ytterbium-doped Hf0.5Zr0.5O2 in the polar Pca2_1 phase, Yb on 12.5% of cation sites with compensating V_O on 3.12% of O sites, zero pressure, one Hf14Zr14Yb4O62 SQS
functional: r²SCAN
remark: not checked against measurements; 4f levels left out
computed E_gap (counting any defect levels): 4.24 eV

rutile TiO2 with 4 interstitial H and 1 Ti vacancy in 8 formula units, lowest in energy of the arrangements tried, cell shape and volume relaxed, space group P1
functional: HSE06 on r²SCAN+rVV10 geometries
remark: not checked against measurements
computed E_gap: 3.89 eV

tetragonal polymorph of Hf0.5Zr0.5O2 (P42/nmc) with 6.25% of its cation sites taken by Gd and 6.25% by Ta, zero pressure, one Hf14Zr14Gd2Ta2O64 SQS
functional: HSE
remark: not checked against measurements; the tetragonal cell is distorted, and is tetragonal only on average; 4f levels left out
computed E_gap (counting any defect levels): 5.70 eV

gadolinium-doped Hf0.5Zr0.5O2 in the polar Pca2_1 phase, Gd on 6.25% of cation sites with compensating V_O on 1.56% of O sites, (001) film, 0% biaxial strain, Hf15Zr15Gd2O63 SQS cell, homogeneous polarization switching with polar and spacer layers interchanged
functional: HSE06 on r²SCAN+rVV10 geometries
remark: 4f levels left out
computed E_gap (at the transition state): 5.19 eV